First-principles data

amorphous InGaZnO4 of low density (4.75 g/cm³), O atom (bonded to 1 In and 2 Zn; 3.08 Å from the defect) at an O vacancy holding one H (charge -1; as H on metal; the missing O was bonded to 1 In and 2 Ga; nearest metals Ga at 1.6 Å, Ga at 1.8 Å, In at 2.3 Å, Zn at 3.2 Å and Zn at 3.2 Å) by HSE06 on r2SCAN geometries (remark: such values missed their lab check; a learned potential made the glass; metals trap two of the electrons, and in HSE06 such forms are almost never as stable as charge +1) => ¹⁷O QCC (C_Q) 4.10 MHz